Simulation summary

Formula & Case & Functional & Remark & g(EF) for cation layer 7 [per eV per cation] & g(EF) for cation layer 8 [per eV per cation] \\
\hline
short-circuited Re(0001)/wurtzite ZnO(0001)/Re(0001) capacitor & 8 cation planes thick, hcp Re strained to fit the film, single domain, planes counted from the interface that the polarization points away from & r2SCAN+rVV10 & not checked against measurements; an interface reacted & 0.0092 & 0.043 \\
RuAl(110)/Pca2_1-Hf0.5Zr0.5O2(001)/RuAl(110) heterostructure under short-circuit boundary conditions & 8 cation planes thick, ordered alloy, CsCl-type RuAl strained to fit the film, abrupt single-domain model, polarization counted from cubic fluorite, with 1 O added for each outermost cation at its top interface, polarized away from the top interface, planes counted from the interface that the polarization points away from & r2SCAN+rVV10 & not checked against measurements; an electrode reconstructed & 0.0045 & 0.091 \\
short-circuited W(110)/Pca2_1-ZrO2(001)/W(110) heterostructure & 8 cation planes thick, bcc W strained to fit the film, abrupt single-domain model, polarization counted from cubic fluorite, polarized from bottom to top, with one O moved from the film's outermost layer into the electrode at the top interface, one per 80 Å², neutral cell, planes counted from the interface that the polarization points away from & r2SCAN+rVV10 & not checked against measurements & 0.0079 & 0.15 \\
shorted FeCAP made of (001)-oriented Pca21 Hf0.5Zr0.5O2 and (111)-oriented, tantalum-terminated TaN electrodes & 8 cation planes thick, ordered alloy, rock-salt TaN strained to fit the film, abrupt single-domain model, polarization counted from cubic fluorite, with 1/2 N added for each outermost cation at its top interface, polarized toward the top interface, planes counted from the interface that the polarization points away from & r2SCAN+rVV10 & not checked against measurements; an electrode reconstructed; the film became distorted at an interface & 0.031 & 0.11 \\